{"formula": "ordered Mg0.125Zn0.875O", "sg": "Cm, No. 8", "case": "neutral magnesium-site vacancy (V_Mg), Mg-rich", "xc": "DFT (r2SCAN)", "unrelaxed formation energy [eV]": 9.25, "change of net moment [μB]": 1.9}
{"formula": "Hf3Te2", "sg": "I4/mmm", "case": "neutral Hf vacancy, site 4e at 0 0 0.41, Hf-rich", "xc": "r2SCAN+rVV10", "unrelaxed formation energy [eV]": 2.77}
{"formula": "Li4LaAg5", "sg": "P4/mmm", "case": "neutral La vacancy, La-rich", "xc": "DFT (r2SCAN)", "remark": "Another defect let the crystal relax to a form that is 5 meV per atom lower, so the crystal may be unstable, though in a metal so small a gain may come from the sampling of k-points", "unrelaxed formation energy [eV]": 1.40}
{"formula": "Cr2C (dichromium carbide)", "sg": "Pnnm, No. 58", "case": "neutral carbon-site vacancy (V_C), C-rich", "xc": "DFT (r2SCAN)", "unrelaxed formation energy [eV]": 1.34, "change of net moment [μB]": 0.0}
{"formula": "GaAl2P3", "sg": "Cc", "case": "neutral P vacancy, site 4a at 0.37 0.42 0.13, P-rich", "xc": "DFT (r2SCAN)", "unrelaxed formation energy [eV]": 4.59, "change of net moment [μB]": 1}
{"formula": "BaIr4Sn6", "sg": "I-42m", "case": "neutral Sn vacancy, site 4c at 0 0.5 0, Sn-rich", "xc": "DFT (r2SCAN)", "unrelaxed formation energy [eV]": 2.30, "change of net moment [μB]": 0.0}
{"formula": "hexagonal YGaO3", "sg": "P63cm, No. 185", "case": "neutral yttrium-site vacancy (V_Y), site 4b at 1/3 2/3 0.04, Y-rich", "xc": "DFT (r2SCAN)", "unrelaxed formation energy [eV]": 15.90, "change of net moment [μB]": 1}
{"formula": "CsAlF4 (cesium tetrafluoroaluminate)", "sg": "P-62m, No. 189", "case": "neutral aluminum-site vacancy (V_Al), Al-rich", "xc": "DFT (r2SCAN)", "unrelaxed formation energy [eV]": 18.82, "change of net moment [μB]": 1}